Calculated properties

Compound, System, Theory, Remark, Optical permittivity perpendicular to c, Optical permittivity along c
B-substituted wurtzite GaN (8.33% cation-site substitution), "(0001) thin film under -2% biaxial strain, one quasirandom Ga₄₄B₄N₄₈ supercell", DFT-r2SCAN, the same calculation in r2SCAN+rVV10 missed its lab check, 5.22, 5.58
Sc-substituted wurtzite AlN (33.3% cation-site substitution), "(0001) thin film under -1% biaxial strain, one quasirandom Al₃₂Sc₁₆N₄₈ supercell", r2SCAN+rVV10, this method missed its lab check, 4.95, 5.18